Computed values

| Crystal | Case | Theory | Remark | Result |
|---|---|---|---|---|
| gaseous S(NMe2)2 | name: bis(dimethylamido)sulfur | G0W0@ωB97X-D3(BJ)//ωB97X-D3(BJ) | - | binding energy of occupied level 7 (counted from the highest, with levels of like energy grouped) 13.8 eV; binding energy of occupied level 8 (counted from the highest, with levels of like energy grouped) 14.3 eV; binding energy of occupied level 9 (counted from the highest, with levels of like energy grouped) 15.1 eV; binding energy of occupied level 10 (counted from the highest, with levels of like energy grouped) 15.3 eV; binding energy of occupied level 11 (counted from the highest, with levels of like energy grouped) 15.3 eV; binding energy of occupied level 12 (counted from the highest, with levels of like energy grouped) 15.9 eV |
| C vacancy near the SiO2/4H-SiC(1-100) interface | at a depth of 1.2 Å in the 4H-SiC from interface 2, site bound to 4 Si | HISS | one site in one model; a metastable level in HSE06; the same calculation in HSE06 missed its lab check | transition level above valence band of 4H-SiC (+1/0) 1.73 eV; transition level above valence band of 4H-SiC (0/-1) 3.40 eV |